{"compound": "O2 as a molecular interstitial in an amorphous InGaZnO4 matrix", "system": "mean over sites beside voids", "method": "DD-PBE0", "remark": "a learned potential made the glass; not checked against measurements; it may sooner change its charge at most sites; a lower hop is often missed; one hop doesn't show how mobile it is; the sites that gave a value needn't be typical", "minimum Ea for one intersite jump of O2 (q = 0) [eV]": 1.91}